DFT results

Mn3Fe4 [C2/m, no. 12] was studied in HSE (remark: doubtful: it includes the strain energy of another functional's geometry), where its formation energy equals 0.7 eV atom⁻¹.